At the r²SCAN level, Pd₂PtAgB (P4/mmm, No. 123) shows a distance between the nearest platinum and boron atoms of 2.06 Å, a distance between the nearest palladium and boron atoms of 2.10 Å and a distance between the nearest palladium and silver atoms of 2.94 Å.

According to r²SCAN, SrCuZnAl (R3m) has a distance between the nearest copper and aluminum atoms of 2.50 Å, a distance between the nearest zinc and aluminum atoms of 2.56 Å and a distance between the nearest strontium and copper atoms of 3.09 Å.

At the r²SCAN level, NaPdF₃ (P2₁/m, No. 11) shows a distance between the nearest palladium and fluorine atoms of 1.97 Å and a distance between the nearest sodium and fluorine atoms of 2.32 Å.

According to r²SCAN+rVV10, Ba4PdPtBr2 (P2/m) has a distance between the nearest barium and platinum atoms of 3.12 Å, a distance between the nearest barium and palladium atoms of 3.15 Å and a distance between the nearest barium and bromine atoms of 3.47 Å.

At the r²SCAN+rVV10 level, Na4Y3SbTe8 (R-3m) shows a distance between the nearest antimony and tellurium atoms of 3.07 Å, a distance between the nearest yttrium and tellurium atoms of 3.09 Å and a distance between the nearest sodium and tellurium atoms of 3.21 Å.

According to r²SCAN+rVV10, C₁₉H₁₄IN (P1̄, No. 2) has a distance between the nearest carbon and hydrogen atoms of 1.08 Å, a nearest-neighbour C–C distance of 1.37 Å, a distance between the nearest carbon and nitrogen atoms of 1.37 Å and a distance between the nearest carbon and iodine atoms of 2.10 Å.

At the r²SCAN level, Au6Sn2Si (P21/c) shows a distance between the nearest gold and silicon atoms of 2.45 Å and a distance between the nearest gold and tin atoms of 2.80 Å.

At the r²SCAN level, TiRhIr (P6₃/mmc, No. 194) shows a distance between the nearest titanium and rhodium atoms of 2.48 Å and a nearest-neighbour Ir–Ir distance of 2.68 Å.

According to r²SCAN+rVV10, KCr5Te6Se2 (C2/m) has a distance between the nearest chromium and selenium atoms of 2.52 Å, a distance between the nearest chromium and tellurium atoms of 2.70 Å and a distance between the nearest potassium and tellurium atoms of 3.67 Å.

According to r²SCAN+rVV10, AuAsTe (Ima2, No. 46) has a distance between the nearest gold and arsenic atoms of 2.56 Å and a distance between the nearest arsenic and tellurium atoms of 2.62 Å.

According to r²SCAN+U, Mg₃FeO₄ (P2₁/m, No. 11) has a distance between the nearest iron and oxygen atoms of 2.05 Å and a distance between the nearest magnesium and oxygen atoms of 2.09 Å.

According to r²SCAN+rVV10, C15H15ClF3NO3S (P-1) has a distance between the nearest hydrogen and nitrogen atoms of 1.02 Å, a distance between the nearest carbon and hydrogen atoms of 1.08 Å, a distance between the nearest carbon and oxygen atoms of 1.22 Å, a nearest-neighbour C–C distance of 1.33 Å, a distance between the nearest carbon and fluorine atoms of 1.34 Å and a distance between the nearest carbon and nitrogen atoms of 1.38 Å.

At the r²SCAN level, Mg₁₄NiGa (Amm2, No. 38) shows a distance between the nearest magnesium and nickel atoms of 2.79 Å, a distance between the nearest magnesium and gallium atoms of 2.84 Å and a nearest-neighbour Mg–Mg distance of 2.95 Å.

At the r²SCAN level, Mn₂PdCuSb₂ (R3m, No. 160) shows a distance between the nearest copper and antimony atoms of 2.62 Å, a distance between the nearest manganese and copper atoms of 2.66 Å and a distance between the nearest manganese and palladium atoms of 2.66 Å.

According to r²SCAN+rVV10, Fr₂NaDyI₆ (Fm3̄m, No. 225) has a distance between the nearest dysprosium and iodine atoms of 2.99 Å, a distance between the nearest sodium and iodine atoms of 3.07 Å and a distance between the nearest francium and iodine atoms of 4.29 Å.

At the r²SCAN+rVV10 level, KLiNpBr5 (C2/c) shows a distance between the nearest lithium and bromine atoms of 2.49 Å, a distance between the nearest neptunium and bromine atoms of 2.88 Å and a distance between the nearest potassium and bromine atoms of 3.22 Å.

At the r²SCAN level, ZrVAl (P4mm) shows a nearest-neighbour V–V distance of 2.54 Å, a distance between the nearest vanadium and aluminum atoms of 2.71 Å, a distance between the nearest zirconium and vanadium atoms of 2.86 Å and a distance between the nearest zirconium and aluminum atoms of 2.95 Å.

At the r²SCAN+rVV10 level, Li₂TlNp₃Se₆ (C2/m, No. 12) shows a distance between the nearest lithium and selenium atoms of 2.78 Å, a distance between the nearest neptunium and selenium atoms of 2.87 Å and a distance between the nearest thallium and selenium atoms of 3.12 Å.

According to r²SCAN+rVV10, Ba₆PdSe₅ (C2/m, No. 12) has a distance between the nearest barium and palladium atoms of 3.27 Å and a distance between the nearest barium and selenium atoms of 3.29 Å.

According to r²SCAN+U, Cs₂InPuBr₆ (P2₁/c, No. 14) has a distance between the nearest plutonium and bromine atoms of 2.87 Å, a distance between the nearest indium and bromine atoms of 3.21 Å and a distance between the nearest cesium and bromine atoms of 3.65 Å.

At the r²SCAN+rVV10 level, Na₂ScBr₅ (Cmcm, No. 63) shows a distance between the nearest scandium and bromine atoms of 2.55 Å and a distance between the nearest sodium and bromine atoms of 2.83 Å.

At the r²SCAN+rVV10 level, ScTe (Fm-3m) shows a distance between the nearest scandium and tellurium atoms of 2.93 Å.

According to r²SCAN, Sc₃PtC (Pm3̄m, No. 221) has a distance between the nearest scandium and carbon atoms of 2.21 Å and a distance between the nearest scandium and platinum atoms of 3.13 Å.

According to r²SCAN, RhAu4 (I4/m) has a nearest-neighbour Au–Au distance of 2.84 Å and a distance between the nearest rhodium and gold atoms of 2.85 Å.